At the rev-vdW-DF2 level, Br-for-Ti substitution at one site 4.2 Å below the TiN(100) surface shows a Br height above the topmost atoms of the clean surface of -3.66 Å, an off-center displacement of Br of 0.58 Å, a nearest Br–N separation of 2.26 Å, a nearest Br–Ti separation of 2.49 Å, a Bader charge on Br of -0.18 e and a maximum atomic displacement d_max in the host of 0.74 Å.